{"formula": "fcc H2Sc", "xc": "PET-OMAD-S (machine-learned potential)", "energy of formation [eV per atom]": -0.8, "lab value": "formation enthalpy -200 kJ/mol"}
{"formula": "monoclinic ordered Zr0.6Ti0.4N", "sg": "C2/m", "case": "(100) slab, 14.2 Å thin film", "xc": "PBEsol", "density of states within about 0.2 eV of the Fermi level [states/eV per atom]": 0.463}